Simulation summary

Calculations on TiO2 in P42/mnm (rutile-type structure, in tension along [100], other stresses relaxed) with r²SCAN (remark: not checked against measurements; approximate; only a few wavevectors were tested) yield a true stress at the first instability (by a soft phonon) of 2.90 GPa and an engineering tensile strain at the first instability of 1.86 %.
Calculations on CdTe in F-43m (in compression along [111], other stresses relaxed) with r²SCAN (remark: not checked against measurements; approximate; only a few wavevectors were tested) yield a true stress at the first instability (an elastic one) of 9.31 GPa and an engineering compressive strain at the first instability of 24.3 %.
With r²SCAN, we obtain for WC in P-6m2, #187 (WC structure, strained along the (0001) normal, in-plane lattice vectors fixed) (remark: not checked against measurements; approximate; only a few wavevectors were tested) a true stress at the first instability (by a soft phonon) of 84.0 GPa and an engineering tensile strain at the first instability of 12.4 %.
Calculations on Al3Sc in Pm-3m (L12 structure, under a constant hydrostatic tension of 2 GPa, in tension along [100], other stresses relaxed, stress and strain counted from the hydrostatic state) with r²SCAN (remark: not checked against measurements; approximate; only a few wavevectors were tested) yield a true stress at the first instability (an elastic one) of 13.7 GPa and an engineering tensile strain at the first instability of 12.2 %.
Calculations on RuSi in Pm-3m, #221 (pure shear stress on the (110) plane in the [1-11] direction) with r²SCAN (remark: not checked against measurements; approximate; only a few wavevectors were tested) yield a true stress at the first instability (by a soft phonon) of 15.6 GPa and an engineering shear strain at the first instability of 12.2 %.
With r²SCAN, we obtain for ZrSi2 in Cmcm, #63 (C49-type, c < a < b, uniaxial tensile stress along [100], other stress components zero) (remark: not checked against measurements; approximate; only a few wavevectors were tested) a true stress at the first instability (by a soft phonon) of 15.8 GPa and an engineering tensile strain at the first instability of 9.5 %.